First-principles data

At the DFT-r2SCAN level, La₃YAl₈ (P3m1) shows a room-temperature resistivity of 61.8 μΩ-cm. According to DFT (LDA), magnesium metastannate (P2₁/m) (-2.4% strain applied along the [010] axis) has a strain energy Es of 5.490 meV per atom and a stress along the uniaxial loading direction (positive for tension) of -5.594 GPa.